Compound, Symmetry, System, Method, Remark, Result
Heusler NbRu₂Al, -, -, DFT-LDA, -, D(E) averaged from about 0.4 eV below to about 0.4 eV above EF 0.125 states/eV per atom
cubic ReO3, Pm-3m, "neutral Re vacancy, 32-atom cell", DFT (PBEsol), -, D(E) averaged from about 0.4 eV below to about 0.4 eV above EF 0.419 states/eV per atom
AuGa₂, Fm3̄m, "neutral interstitial hydrogen atom, 24-atom simulation cell", DFT-LDA, -, D(E) averaged from about 0.4 eV below to about 0.4 eV above EF 0.274 states/eV per atom
Sr₃LaSi₈, R32, "germanium at the silicon position (site 1 of 2), 1-in-16 replacement", r2SCAN meta-GGA, -, D(E) averaged from about 0.4 eV below to about 0.4 eV above EF 0.325 states/eV per atom
LiBC₅, Amm2, "neutral boron-on-carbon antisite (site 1 of 3), 28-atom simulation cell", DFT (PBE), -, D(E) averaged from about 0.4 eV below to about 0.4 eV above EF 0.075 states/eV per atom
Ta₂NbSi₆, C222, -, RPBE, -, D(E) averaged from about 0.4 eV below to about 0.4 eV above EF 0.313 states/eV per atom
antifluorite Mg2Sn, Fm-3m, -, DFT-LDA, -, D(E) averaged from about 0.4 eV below to about 0.4 eV above EF 0.111 states/eV per atom
RuBr₃ (ruthenium(III) bromide), P6₃/mcm, "neutral interstitial hydrogen atom, 24-atom simulation cell", SCAN, doubtful, D(E) averaged from about 0.4 eV below to about 0.4 eV above EF 0.384 states/eV per atom
HfOs2, P63/mmc, -, DFT (PBE), -, D(E) averaged from about 0.4 eV below to about 0.4 eV above EF 0.895 states/eV per atom
AuCuSn₂, P3m1, -, DFT (PBEsol), doubtful, D(E) averaged from about 0.4 eV below to about 0.4 eV above EF 0.325 states/eV per atom
CsTlAgTiF6, F-43m, -, r2SCAN meta-GGA, doubtful, D(E) averaged from about 0.4 eV below to about 0.4 eV above EF 0.443 states/eV per atom; spin polarization near EF 82.20 %
TiTaC₂, P4/mmm, "niobium at the tantalum position, 1-in-8 replacement", r2SCAN meta-GGA, doubtful, D(E) averaged from about 0.4 eV below to about 0.4 eV above EF 0.252 states/eV per atom
AuIn2, Fm-3m, "Cd substituting for In, 1 in 16", DFT (PBEsol), doubtful, D(E) averaged from about 0.4 eV below to about 0.4 eV above EF 0.323 states/eV per atom
WTaS₄, P3̄m1, -, PBE+D3(BJ), -, D(E) averaged from about 0.4 eV below to about 0.4 eV above EF 0.319 states/eV per atom
ZrMoSe₂Te₂, Pm, -, rSCAN, -, D(E) averaged from about 0.4 eV below to about 0.4 eV above EF 0.484 states/eV per atom
ZrTiC2, R-3m, "W substituting for Ti, 25% W", DFT (PBE), -, D(E) averaged from about 0.4 eV below to about 0.4 eV above EF 0.261 states/eV per atom
Mo₆IrPt, Pm3̄, "lead at the platinum position, 1-in-4 replacement", DFT (PBE), "doubtful: the average over energy may be far from the value at the Fermi level itself, and can even change the other way", D(E) averaged from about 0.4 eV below to about 0.4 eV above EF 1.045 states/eV per atom
FeB-type HfSi, Pnma, -, LAK, -, D(E) averaged from about 0.4 eV below to about 0.4 eV above EF 0.239 states/eV per atom
VSn2SSe5, -, sheet, DFT (PBE), -, D(E) averaged from about 0.4 eV below to about 0.4 eV above EF 0.382 states/eV per atom
ordered SnS₁.₂₅Te₀.₅Se₀.₂₅, Cm, -, DFT (PBE), -, D(E) averaged from about 0.4 eV below to about 0.4 eV above EF 0.187 states/eV per atom
Hf₃Nb₂Al₃, P6₃/mcm, -, rev-vdW-DF2, -, D(E) averaged from about 0.4 eV below to about 0.4 eV above EF 0.716 states/eV per atom
WMoGeSi3, P4mm, "neutral W-on-Si antisite (next to 4 Ge, 4 Mo, 1 Si and 1 W), 24-atom cell", r2SCAN meta-GGA, -, D(E) averaged from about 0.4 eV below to about 0.4 eV above EF 0.291 states/eV per atom
Ti₄C₃N, R3̄m, "sulfur at the nitrogen position, 1-in-4 replacement", r2SCAN meta-GGA, -, D(E) averaged from about 0.4 eV below to about 0.4 eV above EF 0.219 states/eV per atom
TaMoSe4, P-3m1, -, r2SCAN+D3(BJ), -, D(E) averaged from about 0.4 eV below to about 0.4 eV above EF 0.327 states/eV per atom
SnGe₄C, Cm, -, r2SCAN meta-GGA, -, D(E) averaged from about 0.4 eV below to about 0.4 eV above EF 0.109 states/eV per atom
WNbSe₂Te₂, P3m1, -, r2SCAN+rVV10+SOC, "doubtful: the average over energy may be far from the value at the Fermi level itself, and can even change the other way", D(E) averaged from about 0.4 eV below to about 0.4 eV above EF 0.433 states/eV per atom
LiTiO₂, I4₁/amd, -, DFT (PBE), -, D(E) averaged from about 0.4 eV below to about 0.4 eV above EF 0.321 states/eV per atom
TiSeS, P-3m1, "neutral S vacancy, 24-atom cell", GFN1-xTB (tight binding), doubtful: it relaxed to a cell whose proportions differ from the given one's by over 8%, D(E) averaged from about 0.4 eV below to about 0.4 eV above EF 0.990 states/eV per atom
BiSb₃Te₆, Cm, "neutral bismuth-on-antimony antisite (site 3 of 3), 30-atom simulation cell", DFT (PBEsol), -, D(E) averaged from about 0.4 eV below to about 0.4 eV above EF 0.176 states/eV per atom
Ni2Pt2GeSi3, Pm, -, r2SCAN meta-GGA, -, D(E) averaged from about 0.4 eV below to about 0.4 eV above EF 0.286 states/eV per atom; enthalpy of mixing ΔH_mix from the Pm end members Ni₄GeSi₃ and Pt₄GeSi₃ 7.608 meV per atom
cubic perovskite BaRuO3, Pm-3m, "Pb substituting for Ba, 1 in 7", DFT (PBEsol), -, D(E) averaged from about 0.4 eV below to about 0.4 eV above EF 0.652 states/eV per atom; spin polarization near EF 0.12 %; total magnetization of the cell 9.68 μB; highest spin magnetic moment among all atomic sites 0.778 μB
ordered Sn₀.₅Ge₀.₂₅Si₀.₂₅, R3m, "neutral interstitial oxygen atom, 28-atom simulation cell", SCAN, -, D(E) averaged from about 0.4 eV below to about 0.4 eV above EF 0.171 states/eV per atom